Crystal  Space group  Method  Mean Y Bader volume [Å^3]  Mean Pt Bader volume [Å^3]  Mean Cu Bader volume [Å^3]  Mean Sn Bader volume [Å^3]
YPtCuSn₂  I4̄m2, #119  DFT (r2SCAN)  17.9  25.4  15.7  23.8